Within PBEsol, the (111) surface of Co3Au (Pm-3m) (4.2 Å film) (remark: doubtful) is found to have an electronic DOS in a window of about ±0.2 eV centered on the Fermi energy of 0.673 states/eV per atom and an electron spin polarization in an energy window around EF of -42.20 %.
Within PBE+D3(BJ), a freestanding sheet of trigonal As1 Br1 V1 (P3m1) (2L) is found to have an electronic DOS in a window of about ±0.2 eV centered on the Fermi energy of 0.815 states/eV per atom, an electron spin polarization in an energy window around EF of 13.90 % and a largest local magnetic moment (spin contribution) of 0.657 μB.
Within r2SCAN, a (100) slab of orthorhombic As2 Ba3 La1 (Immm) (film thickness 7.0 Å) is found to have an electronic DOS in a window of about ±0.2 eV centered on the Fermi energy of 0.748 states/eV per atom.
A (110) slab of fcc copper (film thickness 3.8 Å) was studied in PBEsol, where its electronic DOS in a window of about ±0.2 eV centered on the Fermi energy equals 0.365 states/eV per atom.
Within r2SCAN, AgCuSn (I4/mmm) is found to have an electronic DOS in a window of about ±0.2 eV centered on the Fermi energy of 0.312 states/eV per atom.
A (101̄0) slab of trigonal C3 Ta2 V1 (P3̄m1) (film thickness 5.4 Å) was studied in vdW-DF-C09, where its electronic DOS in a window of about ±0.2 eV centered on the Fermi energy equals 0.395 states/eV per atom.
Within PBEsol, a thin (010)-oriented layer of Mo2 W1 (slab thickness ca. 9 Å, Miller indices {110} referred to the underlying cubic lattice) is found to have an electronic DOS in a window of about ±0.2 eV centered on the Fermi energy of 0.920 states/eV per atom.
Within PBE, a (001) slab of orthorhombic Hf1 N2 Ti1 (Pmmn) (film thickness 15.8 Å) is found to have an electronic DOS in a window of about ±0.2 eV centered on the Fermi energy of 0.391 states/eV per atom.
Within PBE+D3(BJ), a freestanding sheet of monoclinic Mo1 Re1 S4 (C2/m) (2L) is found to have an electronic DOS in a window of about ±0.2 eV centered on the Fermi energy of 0.456 states/eV per atom.
The (11-20) surface of BaAlSi (P-6m2) (6.4 Å film) was studied in PBEsol (remark: doubtful), where its electronic DOS in a window of about ±0.2 eV centered on the Fermi energy equals 0.429 states/eV per atom.
Within r2SCAN, a (100) slab of tetragonal Ag1 Co3 (I4/mmm) (film thickness 5.5 Å) is found to have an electronic DOS in a window of about ±0.2 eV centered on the Fermi energy of 0.766 states/eV per atom, an electron spin polarization in an energy window around EF of -60.13 % and a largest local magnetic moment (spin contribution) of 2.055 μB.
Within r2SCAN, rhombohedral Ru1 Ta1 (R3̄m) is found to have an electronic DOS in a window of about ±0.2 eV centered on the Fermi energy of 1.094 states/eV per atom and a Fermi-surface average of vF of 4.365 10⁵ m/s.
Within r2SCAN, a (101) slab of tetragonal Pb2 Pd1 (I4/mcm) (film thickness 4.4 Å) is found to have an electronic DOS in a window of about ±0.2 eV centered on the Fermi energy of 0.431 states/eV per atom.
Within r2SCAN, a (112̄0) slab of trigonal C2 Mo3 N2 Ti1 (P3̄m1) (film thickness 4.3 Å) is found to have an electronic DOS in a window of about ±0.2 eV centered on the Fermi energy of 0.592 states/eV per atom.
Within PBEsol, a (112̄0) slab of rhombohedral C4 Ti3 W1 (R3̄m) (film thickness 6.1 Å) is found to have an electronic DOS in a window of about ±0.2 eV centered on the Fermi energy of 0.406 states/eV per atom.
The (010) surface of MoSi2C3 (Imm2) (4.8 Å film) was studied in PBE, where its electronic DOS in a window of about ±0.2 eV centered on the Fermi energy equals 0.152 states/eV per atom.
A (100) slab of monoclinic N5 Ti3 Zr2 (C2/m) (film thickness 9.0 Å) was studied in PBE, where its electronic DOS in a window of about ±0.2 eV centered on the Fermi energy equals 0.524 states/eV per atom.
Within PBE, the (11-20) surface of TaCu (R-3m) (9.7 Å film) (remark: doubtful) is found to have an electronic DOS in a window of about ±0.2 eV centered on the Fermi energy of 0.753 states/eV per atom.
orthorhombic Ba1 Cu1 O3 Sr1 (Imm2) was studied in PBE, where its electronic DOS in a window of about ±0.2 eV centered on the Fermi energy equals 0.114 states/eV per atom.
Within PBEsol, a thin (111)-oriented layer of cerium trialuminide (about 10 Å thick, with lanthanum in place of the outermost cerium) is found to have an electronic DOS in a window of about ±0.2 eV centered on the Fermi energy of 0.984 states/eV per atom.
A (112̄0) slab of rhombohedral Ir1 Pd1 (R3̄m) (film thickness 6.8 Å) was studied in r2SCAN, where its electronic DOS in a window of about ±0.2 eV centered on the Fermi energy equals 1.596 states/eV per atom.
Within PBEsol, β-gold monoselenide is found to have an electronic DOS in a window of about ±0.2 eV centered on the Fermi energy of 0.166 states/eV per atom and a Fermi-surface average of vF of 5.181 10⁵ m/s.
A (110) slab of tetragonal Al2 Ni1 Ru1 (P4/mmm) (film thickness 4.2 Å) was studied in PBEsol, where its electronic DOS in a window of about ±0.2 eV centered on the Fermi energy equals 0.854 states/eV per atom.
Within PBE, a (101̄0) slab of rhombohedral Cu1 Ru1 (R3̄m) (film thickness 6.0 Å) (remark: doubtful) is found to have an electronic DOS in a window of about ±0.2 eV centered on the Fermi energy of 1.306 states/eV per atom.